CaYIr4 [F-43m], +3% biaxial strain in the (001) plane | HSE (remark: without LO-TO splitting) | highest zone-center phonon frequency 233 cm-1
half-Heusler HfRhAs | GGA-PBEsol | hole mass (harmonic mean over directions) 0.251 m_e | shear modulus (Hill average) 60.34 GPa | Young's modulus (Hill average) 161.5 GPa | elastic constant C11 227.0 GPa | elastic constant C12 136.8 GPa
Pd2CuZn5 [I4/mmm] | SG4 | density of states within about 0.2 eV of the Fermi level 0.325 states/eV per atom
Ag2 Al1 Pd2 [I4/mmm], +3% shear strain between [100] and [001] | EAM (force field) | lowest optical phonon at the zone centre (negative if imaginary) 61.31 cm⁻¹
La1 Ni2 P2 [I4/mmm], +2% biaxial strain in the (001) plane | DFT-LDA | density of states within about 0.2 eV of the Fermi level 0.400 states/eV per atom | energy relative to the unstrained cell 9.221 meV/atom | mean in-plane stress, positive in tension 4.940 GPa
Au2 Ba3 I2 O4 Sr1 [Cm] | MACE-MPA-0 (machine-learned potential) | shear modulus (Hill average) 11.57 GPa | Young's modulus (Hill average) 31.66 GPa | highest zone-centre vibration of the computed cell 526.3 cm⁻¹ | energy of mixing from Ba2AuO2I and Sr2AuO2I in the R-3m structure 5.919 meV/atom | Poisson's ratio (Hill average) 0.368 | longitudinal speed of sound in a polycrystal 3.083 km/s
Fe1 Ru1 Sn1 Zr1 [F4̄3m] | HSEsol | calculated band gap 1.2 eV
InB4PSbAs3 [P1] | optB86b-vdW | hole mass (harmonic mean over directions) 0.237 m_e
Nb3Au2 [I4/mmm], +2.4% biaxial strain in the (001) plane, other dimensions held | MACE-MPA-0 (machine-learned potential) (remark: without LO-TO splitting) | highest zone-center phonon frequency 173 cm-1
Cd2 Co1 Ni1 [P4/mmm] | GGA-PBEsol | volume 14 Å³/atom
SbGaF6 [R-3] | PET-MAD-S 1.6+D3(BJ) (machine-learned potential) | volume 14 Å³/atom
Sb2 Sc1 Si2 Zr1 [P4mm] | HSE (remark: without LO-TO splitting) | highest zone-center phonon frequency 317 cm-1